## amorphous Fe78P12Ta10
DFT-r2SCAN results
remark: a learned potential made the glass
mass density ρm: 8.69 g/cm^3